- HfZrO4 (space group Pc), Ta on Hf's site, polar orthorhombic phase, Hf and Zr in alternate (001) planes, charge -2, spin 1/2, about C1 symmetry, nucleus: Hf with 7 O at 2.06 to 2.44 Å, 3.13 Å from the atom with the most spin: DD-PBE0 on HSE06 geometries (remark: this charge is never the stable one) site spin magnetisation (Voronoi-cell integration) 0.078 electrons